Simulation summary

Task: estimate the DFT (PBEsol) result for ordered ZrSi0.5Ge1.5N4 (space group Cm).
Answer: theoretical band gap 1.1 eV

Task: estimate the HSE06@PBE result for KNO3 phase IV (space group Pnma) (+2% biaxial strain in the (001) plane).
Answer: theoretical band gap 5.0 eV